DFT results

Crystal & Symmetry & Method & E$_F$ − E$_V$ at 300 K [eV] & log₁₀ of the hole density p (cm⁻³) at 300 K \\
\hline
BeZnGe2As4 & P-42c & py-sc-fermi, on r2SCAN's energies with HSE06's band edges & 0.00 & 18.8 \\